* beta-Si<sub>3</sub>N<sub>4</sub> (space group P6<sub>3</sub>/m), C-C pair (C<sub>N</sub>–C<sub>Si</sub>), Cs geometry, charge q = 0: RPBE at r2SCAN's lattice average C–N distance over 3 N neighbors of the defect C atom closest to N 1.542 angstrom, C–C bond length at the defect 1.546 angstrom
* gas-phase negative ion formation via e⁻ + SbCl<sub>2</sub>Br → SbCl<sub>2</sub>⁻ + Br: CCSD(T)//ωB97X-D3(BJ) (remark: not checked against measurements; a ground state's spin is unsure) minimum energy thermochemically required for the reaction at 0 K 0.88 eV
* one Ru atom on free-standing monolayer h-BN with a four-atom hole (one N and its three neighbours) whose 6 rim atoms each carry one H, at the transition state for passing through: r2SCAN+rVV10 out-of-plane distance from the centre plane of the sheet 0.49 angstrom, QTAIM charge of Ru 0.05 e, Ru magnetic moment (Hirshfeld) 0.04 Bohr magnetons, net spin magnetization 0 Bohr magnetons, nearest-neighbour Ru–B distance 2.09 angstrom, nearest-neighbour Ru–N distance 2.11 angstrom
* amorphous SiO<sub>2</sub> film surface with an areal OH density of 4.1/nm², reaction O-[C3H9Si]* + HfCl4 → O-HfCl3* + [C3H9Si]Cl at a full inhibitor layer of (dimethylamino)trimethylsilane (bound by SiMe3(NMe2) + H* → SiC3H9* + C2H7N; 2.8 per nm²), less one molecule per cell,, slab cell with a surface area of 1.45 nm²: r2SCAN+rVV10 (remark: one patch of a glass that a learned potential made; the slab has a lower form) length of the reacting Si–Cl bond in the transition-state structure 2.72 angstrom, length of the reacting Hf–O bond in the transition-state structure 2.15 angstrom, length of the reacting Si–O bond in the transition-state structure 2.20 angstrom, length of the reacting Hf–Cl bond in the transition-state structure 2.44 angstrom